DFT results

Within HSE06, Sn on Si's site next to interstitial H in alpha-quartz SiO2 (space group P3221) (charge 0, spin 1/2, about C1 symmetry, nucleus: O with 1 Si at 1.61 Å and 1 Sn at 1.95 Å, 1.95 Å from the atom with the most spin) is found to have an isotropic ¹⁷O hyperfine coupling a of -61.4 MHz, an axial ¹⁷O hyperfine coupling b (A∥ = a + 2b) of -20.7 MHz, a quadrupole coupling eQVzz/h of ¹⁷O of -4.52 MHz, a field-gradient asymmetry η of 0.89, a net spin on the atom (in its Voronoi cell) of 0.120 electrons and a net s spin on the atom (in its PAW sphere) of 0.008 electrons.
Within HSE06, interstitial Ni in monoclinic HfO2 (space group P21/c) (charge +1, spin 1/2, about Ci symmetry, nucleus: O with 4 Hf at 2.14 to 2.28 Å, 2.68 Å from the atom with the most spin, mean of 2 alike) is found to have an isotropic ¹⁷O hyperfine coupling a of 3.54 MHz, an axial ¹⁷O hyperfine coupling b (A∥ = a + 2b) of -0.25 MHz, a quadrupole coupling eQVzz/h of ¹⁷O of -0.91 MHz, a field-gradient asymmetry η of 0.77, a net spin on the atom (in its Voronoi cell) of -0.005 electrons and a net p spin on the atom (in its PAW sphere) of -0.001 electrons.
Within r2SCAN on HSE06 geometries, Li substituting for Zn in monoclinic InGaZnO₄ (IGZO) (space group P2/m, #10) (Ga and Zn ordered in rows, charge 0, spin 1/2, about C1 symmetry, nucleus: O with 1 Ga at 1.91 Å, 1 Li at 2.03 Å and 1 Zn at 2.03 Å, with the most spin) (remark: in a test radical the isotropic part was over 25% off the all-electron value) is found to have an isotropic ¹⁷O hyperfine coupling a of -93.1 MHz and an axial ¹⁷O hyperfine coupling b (A∥ = a + 2b) of -112 MHz.
Within DD-PBE0 on HSE06 geometries, Mg substituting for Sn in rutile tin dioxide (space group P4₂/mnm, #136) (charge +1, spin 3/2, about Cs symmetry, nucleus: O with 2 Sn at 2.16 to 2.18 Å and 1 Mg at 2.22 Å, with the most spin, mean of 3 alike) (remark: a lower, rearranged state exists; the ground state is unsure) is found to have an isotropic ¹⁷O hyperfine coupling a of -16.9 MHz, an axial ¹⁷O hyperfine coupling b (A∥ = a + 2b) of -44.2 MHz, a quadrupole coupling eQVzz/h of ¹⁷O of -14.1 MHz and a net spin on the atom (in its Voronoi cell) of 0.922 electrons.
Within PBEsol on HSE06 geometries, Mg substituting for Hf in monoclinic ordered Hf₀.₅Zr₀.₅O₂ (space group Pc, #7) (polar orthorhombic phase, Hf and Zr in alternate (001) planes, charge -1, spin 1/2, about C1 symmetry, nucleus: O with 2 Zr at 2.05 to 2.14 Å and 1 Hf at 2.14 Å, 2.79 Å from the atom with the most spin) is found to have an isotropic ¹⁷O hyperfine coupling a of -3.83 MHz, an axial ¹⁷O hyperfine coupling b (A∥ = a + 2b) of -4.60 MHz, a quadrupole coupling eQVzz/h of ¹⁷O of 1.92 MHz and a net spin on the atom (in its Voronoi cell) of 0.027 electrons.
A vacancy–vacancy defect pair (V_La–V_O) in hexagonal lanthana (space group P-3m1, #164) (charge -2, spin 1/2, on the O site with 4 La at a mean 2.39 Å, about Cs symmetry, nucleus: O with 6 La at 2.61 to 2.81 Å, 6.52 Å from the atom with the most spin, mean of 2 alike) was studied in PBEsol on HSE06 geometries, where its isotropic ¹⁷O hyperfine coupling a equals -8.20 MHz, its axial ¹⁷O hyperfine coupling b (A∥ = a + 2b) equals -0.97 MHz, its quadrupole coupling eQVzz/h of ¹⁷O equals 0.42 MHz and its net spin on the atom (in its Voronoi cell) equals 0.010 electrons.
Within DD-PBE0 on HSE06 geometries, P substituting for O in monoclinic gallium(III) oxide (charge 0, spin 1/2, on the O site with 3 Ga at a mean 1.91 Å, about Cs symmetry, nucleus: O with 3 Ga at 1.84 to 1.96 Å, 3.16 Å from the atom with the most spin, mean of 2 alike) (remark: this charge is never the stable one) is found to have an isotropic ¹⁷O hyperfine coupling a of -18.3 MHz, an axial ¹⁷O hyperfine coupling b (A∥ = a + 2b) of -3.90 MHz, a quadrupole coupling eQVzz/h of ¹⁷O of 6.69 MHz and a net spin on the atom (in its Voronoi cell) of 0.027 electrons.
Within r2SCAN on HSE06 geometries, a Ti monovacancy in rutile titanium dioxide (charge -1, spin 1/2, about C1 symmetry, nucleus: O with 1 O at 1.30 Å and 1 Ti at 2.24 Å, part of the defect and with the most spin) (remark: this charge is never the stable one; the state is in doubt; in a test radical the isotropic part was over 25% off the all-electron value) is found to have an isotropic ¹⁷O hyperfine coupling a of -75.5 MHz and an axial ¹⁷O hyperfine coupling b (A∥ = a + 2b) of -92.9 MHz.
Mg substituting for Ti in tetragonal STO (charge -1, spin 1/2, about C1 symmetry, nucleus: O with 2 Ti at 1.98 to 2.11 Å and 3 Sr at 2.68 to 2.79 Å, 2.38 Å from the atom with the most spin) was studied in r2SCAN on HSE06 geometries (remark: this charge is never the stable one; some of the distortion may be the host's own; in a test radical the isotropic part was over 25% off the all-electron value), where its isotropic ¹⁷O hyperfine coupling a equals -60.0 MHz and its axial ¹⁷O hyperfine coupling b (A∥ = a + 2b) equals -62.7 MHz.
Within PBEsol on HSE06 geometries, Mg on Al's site next to interstitial H in α-Al2O3 (space group R-3c) (charge +1, spin 1/2, about C1 symmetry, nucleus: O with 3 Al at 1.80 to 1.84 Å, 2.67 Å from the atom with the most spin) (remark: this charge is never the stable one) is found to have an isotropic ¹⁷O hyperfine coupling a of -5.99 MHz, an axial ¹⁷O hyperfine coupling b (A∥ = a + 2b) of -11.8 MHz, a quadrupole coupling eQVzz/h of ¹⁷O of 3.20 MHz and a net spin on the atom (in its Voronoi cell) of 0.075 electrons.
Within DD-PBE0 on HSE06 geometries, Ti on Zr's site in monoclinic ZrO2 (space group P21/c) (charge +2, spin 1, about C1 symmetry, nucleus: O with 1 Ti at 2.11 Å and 2 Zr at 2.27 to 2.33 Å, with the most spin) (remark: a lower, rearranged state exists) is found to have an isotropic ¹⁷O hyperfine coupling a of -21.8 MHz, an axial ¹⁷O hyperfine coupling b (A∥ = a + 2b) of -61.1 MHz, a quadrupole coupling eQVzz/h of ¹⁷O of -13.7 MHz and a net spin on the atom (in its Voronoi cell) of 0.829 electrons.